According to r2SCAN meta-GGA, a neutral Pt-on-Se antisite in PtSeTe (P21/m) (24-atom cell, from the pure elements) (remark: doubtful: it includes the strain energy of another functional's geometry) has a formation energy of 0.6 eV.

At the DFT (PBEsol) level, a neutral N interstitial in FePd7 (Fm-3m) (32-atom cell, Fe-rich) shows a formation energy of 1.3 eV.

According to BLYP, a neutral Pd vacancy (site 4 of 5) in BaCaPd10 (Pmmm, orthorhombic) (24-atom cell, chemical potentials of the pure elements) (remark: doubtful: it includes the strain energy of another functional's geometry) has a formation energy of 0.2 eV.

At the DFT (PBEsol) level, the neutral Pt self-interstitial in ScPt3Ga3 (R-3, rhombohedral) (28-atom cell, chemical potentials of the pure elements) shows a formation energy of 0.8 eV.

According to PET-MAD-S 1.6 (machine-learned potential), a neutral Sn vacancy in Cd3SnSe4 (P4/mmm, tetragonal) (32-atom cell, chemical potentials of the pure elements) has a formation energy of 0.5 eV.

According to r2SCAN+D3(BJ)-ATM, a neutral Ca-on-Pd antisite in Ca2Pd6Sn (P-3, trigonal) (27-atom cell, chemical potentials of the pure elements) has a formation energy of 0.2 eV.

At the r2SCAN meta-GGA level, a neutral La vacancy in La2ZrO5 (Cmcm, orthorhombic) (32-atom cell, chemical potentials of the pure elements) shows a formation energy of 12.5 eV.

At the rMS-RPBEl level, a neutral Rh-on-W antisite in Mg3WRh4 (I4/mmm, tetragonal) (32-atom cell, chemical potentials of the pure elements) (remark: doubtful: it includes the strain energy of another functional's geometry) shows a formation energy of 0.9 eV.

At the mBEEF level, the neutral Pd self-interstitial in SrPd3Au2 (P6/mmm, hexagonal) (36-atom cell, chemical potentials of the pure elements) (remark: doubtful: it includes the strain energy of another functional's geometry) shows a formation energy of 0.9 eV.

According to PET-OMat-S (machine-learned potential), a neutral Pt-on-Sc antisite in Mg2Sc2Pt3 (R-3m) (49-atom cell, from the pure elements) has a formation energy of 1.6 eV.

According to rVV10, a neutral Se vacancy (next to 3 V) in PtV2Se6 (C2/m, monoclinic) (27-atom cell, chemical potentials of the pure elements) has a formation energy of 1.5 eV.

According to SCAN, the neutral Al self-interstitial in RaAlO6I (P312, trigonal) (27-atom cell, chemical potentials of the pure elements) (remark: doubtful: it includes the strain energy of another functional's geometry) has a formation energy of 2.2 eV.

At the PET-OMat-S (machine-learned potential) level, a neutral N interstitial in MnPt5P (P4/mmm, tetragonal) (28-atom cell, chemical potentials of the pure elements) shows a formation energy of 2.5 eV.

According to SevenNet-0 (machine-learned potential), a neutral P-on-Bi antisite in Ti2PBi (P6_3/mmc, hexagonal) (32-atom cell, chemical potentials of the pure elements) has a formation energy of -1.4 eV.

According to r2SCAN meta-GGA, a neutral Au-on-Bi antisite in InAu2Bi (Pmmn) (32-atom cell, from the pure elements) has a formation energy of 0.4 eV.

At the HSE06+D3(BJ) level, the neutral I self-interstitial in VCl2I (Amm2, orthorhombic) (32-atom cell, chemical potentials of the pure elements) (remark: doubtful: it includes the strain energy of another functional's geometry) shows a formation energy of 1.5 eV.

According to HSE06 hybrid DFT, a neutral Sn-on-Cd antisite in Pb2CdSnSe4 (P2/m) (32-atom cell, from the pure elements) (remark: doubtful: it includes the strain energy of another functional's geometry) has a formation energy of 0.3 eV.

According to SevenNet-l3i5 (machine-learned potential), a neutral F vacancy (next to 2 Mg) in weberite (Na2MgAlF7) (44-atom cell, chemical potentials of the pure elements) has a formation energy of 5.3 eV.

According to SG4, a neutral Te vacancy (site 2 of 2) in Y6Si2PTe3 (C2/m, monoclinic) (36-atom cell, chemical potentials of the pure elements) (remark: doubtful: it includes the strain energy of another functional's geometry) has a formation energy of 3.9 eV.

At the AM05 level, a neutral Sb vacancy (next to 3 Sn) in BaGaSnSb3 (P2_1/m, monoclinic) (24-atom cell, chemical potentials of the pure elements) (remark: doubtful: it includes the strain energy of another functional's geometry) shows a formation energy of 1.2 eV.

At the r2SCAN meta-GGA level, a neutral Sb vacancy in In4P3Sb (Pmm2, orthorhombic) (32-atom cell, chemical potentials of the pure elements) shows a formation energy of 2.0 eV.

At the r2SCAN meta-GGA level, a neutral Sc vacancy (6-fold site) in Sc3GeN2 (P6_3/mmc, hexagonal) (36-atom cell, chemical potentials of the pure elements) shows a formation energy of 4.6 eV.

At the PET-OMat-S (machine-learned potential) level, a neutral Cu interstitial in In2MnZr2S6 (C2/m) (33-atom cell, from the pure elements) (remark: not the ground state) shows a formation energy of 0.7 eV.

According to r2SCAN meta-GGA, a neutral Se vacancy (4-fold site) in Cu2HfSSe2 (P-1, triclinic) (24-atom cell, chemical potentials of the pure elements) has a formation energy of 3.1 eV.